Simulation summary

## tetragonal Os2TiHf (P4/mmm)
r²SCAN results
density: 15.89 g/cm³
energy above competing phases: 32 meV/atom
cohesive energy: 7.58 eV/atom
states at Fermi level: 0.14 per eV per atom

## tetragonal BS (P4_2/m)
r2SCAN+rVV10 results
density: 2.74 g/cm³
energy above competing phases: 65 meV/atom
cohesive energy: 5.11 eV/atom

## rhombohedral LaLiI2 (R-3m)
r2SCAN+rVV10 results
density: 5.64 g/cm³
cohesive energy: 3.47 eV/atom
states at Fermi level: 0.291 per eV per atom

## rhombohedral Tm2GeI2 (R-3m)
vdW-DF-cx results
density: 7.22 g/cm³
energy above competing phases: -45 meV/atom